First-principles data

1. clean W(110) surface, reaction Hf(NMe2)4 → C8H23HfN4* + H* (by C-H scission; Hf(NMe2)4 = tetrakis(dimethylamido)hafnium) at a full inhibitor layer of benzenethiol (bound by PhSH → C6H5* + S* + ½ H2; 2.0 per nm²), less one molecule per cell,, cell footprint 1.48 nm²: optB88-vdW//r2SCAN+rVV10 (remark: not checked against measurements) apparent barrier (transition state vs. separated reactants) -0.80 eV, transition-state energy relative to the adsorbed state 0.62 eV, increase in TS energy caused by the inhibitor, relative to the uninhibited surface, each at its best site 2.13 eV, ΔE$_r$ for forming the adsorbed products from the non-interacting reactants -1.82 eV